SevenNet-l3i5 (machine-learned potential) run on rhombohedral In5Sn [R32, rhombohedral], (10-10) surface, 4.9 Å thick finished: surface energy = 0.31 J/m2